Simulation summary

InAl2GaAs2Sb2 (Pm, No. 6) (+1.5% biaxial strain in the (010) plane, other dimensions held) was studied in HSE06, where its calculated minimum direct energy gap equals 0.602 eV, its E_strained − E_unstrained equals 5.464 meV/atom and its average in-plane stress (tensile positive) equals 2.072 GPa.
Within PBEsol, Ba2Ag5LaSe5S (Cm, No. 8) (remark: doubtful) is found to have an ε_∞ (isotropic average) of 8.522 and a directionally averaged long-wavelength refractive index of 2.919.
CGe2Si5 (R3m, No. 160) was studied in optPBE-vdW, where its electronic density of states near the Fermi level (within about 0.2 eV) equals 0.065 states/eV per atom.
Within GAM, dhcp gold (started as P63/mmc) is found to have a ρλ product along [001] of 9.401 10⁻¹⁶ Ω m².